Compound & Space group & Case & Method & Remark & Result \\
\hline
BaAgIn6 & P4/mmm & Pt substituting for Ag, 1 in 4 & PBEsol & - & electronic DOS in a window of about ±0.4 eV centered on the Fermi energy 0.342 states/eV per atom \\
strontium cobalt rhodium phosphide (SrCo$_3$Rh$_2$P$_2$) & Cm & - & r²SCAN & - & bulk modulus B 148 GPa \\
cobalt palladium silicide (CoPdSi) & P4/nmm & (100)-oriented surface, 14.0 Å film & r2SCAN+rVV10 & doubtful: it includes the strain energy of another functional's geometry & surface energy σ 2.2 J m⁻² \\
platinum silver telluride (Pt$_2$AgTe$_3$) & P$\bar{3}$m1 & neutral vacancy on the tellurium sublattice, 36-atom cell, from the pure elements & r2SCAN+SOC & doubtful: it includes the strain energy of another functional's geometry & energy of formation 2.6 eV \\
caesium tellurite (Cs$_2$TeO$_3$) & P3 & antimony dopant on a tellurium site, 1 in 6 & HSE06 & - & calculated widest band gap in the vicinity of the Fermi level 2.624 eV; calculated energy gap between occupied and unoccupied states 1.998 eV; total magnetization of the cell 1 Bohr magnetons; maximum site-projected spin moment 0.237 Bohr magnetons \\
Ca2Fe2Ge2N & C2/m & (010) surface, 9.8 Å film & WC & - & electronic DOS in a window of about ±0.2 eV centered on the Fermi energy 0.711 states/eV per atom \\
tantalum iron boride (Ta$_2$FeB$_2$) & P4/mbm & carbon dopant on a boron site, 1 in 12 & SevenNet-l3i5 (machine-learned potential) & - & energy of substitution 1.5 eV \\
zirconium gold germanide (ZrAuGe$_2$) & P4/mmm & neutral vacancy on the zirconium sublattice, 32-atom cell, from the pure elements & HSE06 & doubtful: it includes the strain energy of another functional's geometry & energy of formation 2.6 eV \\
cobalt nickel arsenide (Co$_2$Ni$_3$As$_2$) & - & (010)-oriented film, about 11 Å thick (on the ordered crystal's own axes), with Ru for the outermost Co & N12 & - & work function φ 4.1 eV \\
ordered Sn$_{0.25}$Ge$_{0.75}$Te & R3m & - & HSE06 & - & calculated widest band gap in the vicinity of the Fermi level 0.310 eV; calculated energy gap between occupied and unoccupied states 0.310 eV \\
delafossite ScAgO2 & R-3m & (11-20) surface, 9.6 Å film & r²SCAN & - & surface energy σ 1.2 J m⁻² \\
Y$_3$Ge$_2$Si$_2$ & P$\bar{1}$ & - & r²SCAN & - & electronic DOS in a window of about ±0.4 eV centered on the Fermi energy 0.390 states/eV per atom \\
La-Pd-In compound LaPd$_9$In$_2$ & P4/mmm & neutral lanthanum antisite on the indium site, 24-atom cell, from the pure elements & r²SCAN & - & energy of formation -1.5 eV \\
SbPS4 & C2221 & - & r²SCAN & - & calculated widest band gap in the vicinity of the Fermi level 2.110 eV; calculated energy gap between occupied and unoccupied states 2.110 eV \\
hafnium platinum antimonide (Hf$_2$Pt$_9$Sb) & P4/mmm & scandium dopant on a hafnium site, 1 in 4 & r²SCAN & - & lattice parameter a 4.005 angstrom; lattice parameter c 12.14 angstrom; average distance from the impurity site to the 12 nearest atoms 2.828 angstrom; volumetric strain based on volume per atom -0.463 % \\
BaTiO3 & Amm2 & Cd substituting for Ti, 25% Cd & LDA & doubtful & total magnetization of the cell 0.077 Bohr magnetons \\